Computed values

formula	space group	case	functional	remark	result
cleavage of H from the cyclic adsorbate cyclo[C(CH(CH3)2)CH(O)CHC(CH3)CHCH]*, leaving cyclo[C(CH(CH3)2)CH(O)CHC(CH2)CHCH]* and H*, on Ru(0001)	-	-	harmonic transition-state theory on RPBE//rev-vdW-DF2	-	log10 of the forward rate constant in s⁻¹ (200 °C) 11.5; log10 of the forward rate constant in s⁻¹ (300 °C) 11.8; log10 of the forward rate constant in s⁻¹ (400 °C) 12.0; log10 of the backward rate constant in s⁻¹ (300 °C, per site at unit coverages) 6.6
CaSi (calcium monosilicide)	Cmcm, #63	N interstitial defect (N_i)	PBEsol + defect scattering theory	not checked against measurements	residual resistivity in the dilute limit (averaged over directions) 36.3 μΩ cm per at.%
anatase TiO2 with 2 Lu for Ti and 1 O vacancy in 8 formula units	-	lowest arrangement found, stress-free, space group P1, the ideal anatase cell's axes a ≤ b	LDA	the same calculation in PBEsol on the r2SCAN+rVV10 structure missed its lab check; the anatase cell is probably only metastable; the anatase cell is partly reconstructed	optical permittivity along a 5.37; optical permittivity along b 5.26; optical permittivity along c 5.43
OH-terminated amorphous HfO2 (6.7 OH nm⁻²)	-	reaction O-H* + MoCl5 → O-MoCl4* + HCl at a full inhibitor layer of aniline (bound by aniline + OH* → C6H6N* + H2O; 4.2 per nm²), less one molecule per cell,, 10 Pa gas pressure, 1.19 nm² cell	transition-state theory on rev-vdW-DF2//r²SCAN+rVV10	not checked against measurements; its electronic state is in doubt; one patch of a glass that a learned potential made; other bonds change too; with estimated vibrations	log10 of the net rate per site in s⁻¹, ignoring competing reactions (250 °C) 1.8; log10 of the net rate per site in s⁻¹, ignoring competing reactions (400 °C) 1.0; log10 of the net rate per site in s⁻¹, ignoring competing reactions (550 °C) 0.4
Ir	Fm-3m	Al-Al pair (Al on Ir's site), 108-site supercell, 3.83 Å apart, on lattice sites 3.85 Å apart, sharing 4 host neighbours	r2SCAN	-	change in the relaxation volume on pairing 0.1 Å³; largest displacement of a host atom 0.01 Å; Bader charge of Al 2.24 e; shortest Al-Ir distance 2.71 Å; displacement of Al off the lattice site 0.01 Å
4-layer MoS2 slab with the stacking sequence AbA BcB CbC BaB	-	bottom-up stacking notation, uppercase anions	HSE06 on r²SCAN+rVV10 geometries	not checked against measurements	share of the conduction band minimum on layer 1 from the bottom 100 %; share of the conduction band minimum on layer 2 from the bottom 0.00 %; share of the conduction band minimum on layer 3 from the bottom 0.00 %; share of the conduction band minimum on layer 4 from the bottom 0.00 %
the gas-phase insertion SiH2I2 + SiCl2 → SiHCl2SiHI2	-	-	ωB97M-V//ωB97X-D3(BJ)	-	Eckart tunneling factor at the highest transition state (100 °C) 1; Eckart tunneling factor at the highest transition state (200 °C) 1; Eckart tunneling factor at the highest transition state (300 °C) 1; Eckart tunneling factor at the highest transition state (400 °C) 1
the gas-phase dissociative electron attachment e⁻ + RuCpEt(CO) → RuCp(CO)⁻ + C2H5	-	-	PBE0-D3(BJ)//ωB97X-D3(BJ)	not checked against measurements	thermochemical threshold energy at 0 K 1.71 eV
amorphous SiO2 with a surface OH concentration of 4.1 per nm²	-	reaction O-H* + O-Hf(OH)3* → (O)2Hf(OH)2* + H2O (condensation; following O-H* + HfCl4 → O-HfCl3* + HCl and then O-HfCl3* + H2O → O-HfCl2(OH)* + HCl and then O-HfCl2(OH)* + H2O → O-HfCl(OH)2* + HCl and then O-HfCl(OH)2* + H2O → O-Hf(OH)3* + HCl; the grafted Hf is bonded to one O and one OH of the surface), in-plane supercell area 1.45 nm²	r²SCAN+rVV10	not checked against measurements; may be largely strain; one patch of a glass that a learned potential made	reaction energy (to the separated products) 0.50 eV; reaction energy (to the adsorbed products, before desorption) -0.06 eV; desorption energy of the gaseous product 0.57 eV
β-Si3N4(0001) with 6.0 OH and 6.0 NH per nm²	-	reaction O-H* + HfCpCl3 → O-Hf(C5H5)Cl2* + HCl (HfCpCl3 = trichloro(cyclopentadienyl)hafnium), 1.50 nm² cell	optB88-vdW//r²SCAN+rVV10	r2SCAN+rVV10 missed its lab check on barriers; the slab has a lower form	transition-state energy (relative to the separated reactants) -0.19 eV
(Ca, Ti) co-doped layered hexagonal GaN with 25% Ca and 25% Ti on the cation sites, layers held flat	-	zero external stress, random alloy modelled by one Ga24Ca12Ti12N48 SQS	r²SCAN+rVV10	not checked against measurements	energy relative to the wurtzite phase 190.7 meV per formula unit
aqueous [In(C2H3N3)2(H2O)4]³⁺	-	octahedral, singlet, ligand bound by 2 ring N, protonated at ring N ×2; ligand, in any protonation state: 1,2,4-triazole	B3LYP-D4/C-PCM with 12 explicit outer waters	-	mean bond length from In to the ligand's ring N 2.221 Å; mean bond length from In to water 2.216 Å; number of hydrogen bonds donated to the outer waters 9; number of hydrogen bonds accepted from the outer waters 4
gas-phase ion-pair formation e⁻ + TaF5(SMe2) → TaF4(SMe2)⁺ + F⁻ + e⁻	-	-	B2GP-PLYP-D3(BJ)//ωB97X-D3(BJ)	not checked against measurements	thermochemical threshold energy at 0 K 9.21 eV
the reaction SiF3I* → SiF3* + I* on Si-terminated CoSi2(111)	-	-	rev-vdW-DF2	-	Si-I distance in the transition state (breaking bond) 2.58 Å; magnitude of the transition state's imaginary frequency (rigid slab) 78 cm-1; net Bader charge on the adsorbate in the transition state -0.01 e; zero-point correction to the forward barrier -0.02 eV
2H-aluminum nitride	-	Ta interstitial defect (Ta_i), charge state +5	PBEsol (partly with r²SCAN force constants) + T-matrix	not checked against measurements; the defect's scattering is probably a little low; a weak resonance can come from the cell's size	resonant phonon-scattering frequency 2.5 THz
amorphous In-Ga-Zn oxide (In:Ga:Zn = 1:4:1)	-	O atom (bonded to 1 In and 2 Ga at 1.85 to 2.14 Å), defect-free, quenched sample 1	r²SCAN with semicore states	such values missed their lab check; a learned potential made the glass	quadrupole coupling C_Q of ¹⁷O 5.82 MHz
a-In-Ga-O (cation ratio In:Ga = 1:1)	-	O atom (neighbours In at 2.04 Å (which has 3 O), In at 2.07 Å (5 O), In at 2.10 Å (6 O); 2.98 Å from the defect) at an O vacancy holding one H (charge 0; as H on metal; the missing O was bonded to 1 In and 2 Ga; nearest metals In at 1.6 Å, Ga at 2.0 Å, Ga at 2.7 Å, Ga at 3.5 Å and In at 3.7 Å)	LAK on r²SCAN geometries	a learned potential made the glass; this form is never the stable one in HSE06	net s spin on the atom (in its PAW sphere) 0.005 electrons; net p spin on the atom (in its PAW sphere) 0.063 electrons
ordered Hf0.5Zr0.5O2	Pc, #7	La on the Zr site (La_Zr), polar orthorhombic phase, Hf and Zr in alternate (001) planes, charge +1, spin 1, about C1 symmetry, nucleus: O with 1 Zr at 2.02 Å, 1 Hf at 2.13 Å, 1 O at 2.31 Å and 1 La at 2.51 Å, 2.31 Å from the atom with the most spin	HSE06	a lower, rearranged state exists; the defect's images may have set the spin's place	net p spin on the atom (in its PAW sphere) 0.303 electrons
a-Ga2O3	-	Ga atom (neighbours O at 1.88, 1.90, 1.92 and 2.29 Å; nearest metal Ga at 2.63 Å; 2.8 Å from the defect) with the most spin in its sphere at an O vacancy holding one H (charge 0; as H on metal; the missing O was bonded to 3 Ga; nearest metals Ga at 1.7 Å, Ga at 1.9 Å, Ga at 2.1 Å, Ga at 2.8 Å and Ga at 3.1 Å)	HSE06 on r²SCAN geometries	not checked against measurements; a learned potential made the glass; this method's Ga and In couplings were 30 to 70% too small in two measured radicals; the isotropic part lacks core polarization; this form is never the stable one in HSE06	isotropic ⁶⁹Ga hyperfine coupling 2528 MHz; principal ⁶⁹Ga hyperfine value (smallest in size) 2472 MHz; principal ⁶⁹Ga hyperfine value (middle in size) 2476 MHz; principal ⁶⁹Ga hyperfine value (largest in size) 2635 MHz
single Cr adatom on a free-standing pristine GaSe monolayer	-	where the atom settles on the sheet	r²SCAN+rVV10	this method missed its lab check	distance from the sheet's mid-plane 2.73 Å
B4 zinc oxide	-	As on the O site (As_O), charge state 0, 1 unpaired electron, defect density 1e20 cm⁻³, isotropic average	r²SCAN + T-matrix and Boltzmann transport	this method missed its lab check; leaves out scattering by the defect's spin or reorientation	reduction of the lattice thermal conductivity at 300 K 49 %; added thermal resistivity at 300 K 20 m K/kW
Si0.5Ge0.5(100)-(2×1), with one H on each dimer atom	-	etch step (*Si)2(*SiH)GeH + HCl(g) → (*Si)(*SiH)GeHCl + *SiH (HCl breaking the Ge-Si back bond), four-coordinate germanium site, initial bond distances 1.54 Å to hydrogen and 2.40, 2.41 and 2.44 Å to silicon, 1.22 nm² cell	ωB97M-V//r²SCAN+rVV10	not checked against measurements; one random arrangement of the alloy; other bonds change too	reaction energy (from the separated reactants to the product) 1.63 eV
hcp Ru(0001) / 1 atomic plane of hcp Ti(0001) / hcp Ru(0001) junction	-	stacking sequence from the bottom, 16:13:16 surface-cell match, coherency strain at most 1.5%, relative azimuthal rotation of close-packed rows between neighbours 14° then 14°	r2SCAN	an idealized interface	interlayer spacing (between the lower Ru and the Ti) 2.14 Å; shortest Ru-Ti distance (between the lower Ru and the Ti) 2.37 Å
an isolated pair of neutral Co and Te atoms	-	lowest electronic state found, head-on collision, by centre-of-mass energy	scalar-relativistic CCSD(T)	not checked against measurements; less sure, as one determinant describes the pair poorly	distance of closest approach (at 1 eV) 1.825 Å
SiMe3(OEt) adsorbed on Mo(110), with half a layer of O in threefold hollows (2×1)	-	0.89 intact molecules per nm²	r²SCAN+rVV10	at best metastable, as a reacted form is lower in r2SCAN+rVV10	net Bader charge on the adsorbate 0.02 e; work function change on adsorption -1.03 eV
bare Cu(111) versus amorphous SiO2 with 4.1 OH per nm²	-	initial uptake of HfCl4 after the inhibitor (dimethylamino)trimethylsilane (100 Pa; a full layer wherever it stays), precursor at 10 Pa	transition-state theory on rev-vdW-DF2//r²SCAN+rVV10 (no better than guessing on published processes)	this method missed its lab check on sticking probabilities; first steps on ideal surfaces, not a film's selectivity; one patch of a glass that a learned potential made; the limits are for a further step that takes 1 s or no time; the slab has a lower form; this approach missed its lab check on selectivity; uptake on SiO2 may be too high	lower limit of log10 of the uptake rate on Cu(111) over that on SiO2 (150 °C) 7.7; lower limit of log10 of the uptake rate on Cu(111) over that on SiO2 (250 °C) 4.1; upper limit of log10 of the uptake rate on Cu(111) over that on SiO2 (150 °C) 16.5; upper limit of log10 of the uptake rate on Cu(111) over that on SiO2 (250 °C) 14.3
fcc Rh Σ11 (113)[1-10] symmetric tilt grain boundary containing F solute	-	solute concentration at the boundary of 1 atom/0.84 nm²	RPBE	only its sign in r2SCAN was checked against measurements	Rice-Wang change in the work of separation per solute atom (negative if embrittling) (solute at its most stable site on either fracture surface) -3.44 eV
wurtzite gallium nitride	P63mc, #186	W on the Ga site (W_Ga), most favourable atomic arrangement for each defect charge	DD-r²SCAN	not checked against measurements	relaxation volume (charge +2, Fermi level at the valence band top) 6.0 Å³; relaxation volume (charge +2, Fermi level at the conduction band bottom) 18.0 Å³; slope of the formation energy with tensile biaxial strain in the (001) plane (charge +2, Fermi level at the valence band top) -208 meV/%; slope of the formation energy with tensile strain under uniaxial stress along [100] (charge +2, Fermi level at the valence band top, minimum over orientations) -85 meV/%; slope of the formation energy with tensile strain under uniaxial stress along [100] (charge +2, Fermi level at the valence band top, maximum over orientations) -62 meV/%
polar orthorhombic (Pca21) HfO2 with V on 3.12% of the cation sites and N on 1.56% of the anion sites	-	zero external stress, random alloy modelled by one Hf31VO63N SQS	HSE06	not checked against measurements	mean optical permittivity 4.49
OH-terminated amorphous Al2O3 (7.2 OH nm⁻²)	-	reaction O-H* + Mo(MeCp)(CO)2(NO) → O-Mo(CO)2(NO)* + MeCpH (Mo(MeCp)(CO)2(NO) = dicarbonyl(methylcyclopentadienyl)(nitrosyl)molybdenum) at a full inhibitor layer of (dimethylamino)trimethylsilane (bound by SiMe3(NMe2) + H* → SiC3H9* + C2H7N; 2.7 per nm²), less one molecule per cell,, 10 Pa gas pressure, 1.11 nm² cell	transition-state theory on r²SCAN+rVV10	not checked against measurements; an unconfirmed saddle; one patch of a glass that a learned potential made; the slab has a lower form; with estimated vibrations	log10 of the prefactor of the reaction from the adsorbed state in s⁻¹ (250 °C) 13.5; log10 of the rate constant of the reaction from the adsorbed state in s⁻¹ (250 °C) -1.5
an isolated pair of neutral Cs atoms	-	lowest electronic state found, spin-unrestricted	scalar-relativistic r²SCAN	-	expectation value of S² (0.35 Å apart) 0.00; expectation value of S² (0.4 Å apart) 0.00; expectation value of S² (0.45 Å apart) 0.00; expectation value of S² (0.5 Å apart) 2.00; expectation value of S² (0.6 Å apart) 2.00; expectation value of S² (0.7 Å apart) 2.00
near-interface C_Si in SiO2/4H-SiC (polar faces)	-	0.8 Å into the 4H-SiC from interface 1, the Si face, (0001), of 4H-SiC against SiO2, at a site bonded to 3 C + 1 O	TASK	one site in one model; includes a wider rearrangement of the stack; its depth differs with its charge; the same calculation in HSE06 missed its lab check	effective correlation energy U (charge +1) -0.28 eV; effective correlation energy U (charge 0) 2.39 eV